Cs$_2$Zr(BO$_3$)$_2$ in R$\bar{3}$m | HSE06 | calculated band gap: 5.19 eV
TlLuO$_2$ in R$\bar{3}$m | r2SCAN+rVV10 | volume: 16.4 Å³/atom
Y2Te3 in Pnma, gap: HSE06, wavelength: 589, thickness: 500 | r2SCAN+rVV10 with independent particles and HSE06's gap, where absorption reaches 1 per μm | photon energy at which absorption reaches 1 per μm: 1.20 eV
K$_2$Li$_4$Te$_3$ in Pnma | r2SCAN | net moment: 0.00 μB/atom
MnFeGe in P4/nmm | r2SCAN+rVV10 | net moment: 1.80 μB/atom
CaFeSn in P4/nmm | r2SCAN | volume: 23.7 Å³/atom
TaI$_3$Br in P$\bar{1}$ | r2SCAN+rVV10 | energy of formation: -0.66 eV/atom
NbTeIBr2 in P2/c | HSE06 | calculated band gap: 1.34 eV